DFT results

* rhombohedral Ba$_3$SrMg$_8$ (No. 160), V$_\text{Sr}^{0}$ center, vs. pure elements, 48 atoms/cell: WC (remark: doubtful: it includes the strain energy of another functional's geometry) formation energy 2.1 eV
* Mg4Zr5 (I4/mmm), neutral Zr vacancy (next to 6 Mg and 6 Zr), 27-atom cell, Zr-rich: r²SCAN formation energy 1.7 eV
* HfPtAl (P31m), neutral Al vacancy, 27-atom cell, from the pure elements: r²SCAN formation energy 2.5 eV
* CaRu2Zn2B (P4/mmm), neutral B vacancy, 24-atom cell, from the pure elements: HSE (remark: doubtful: it includes the strain energy of another functional's geometry) formation energy 2.8 eV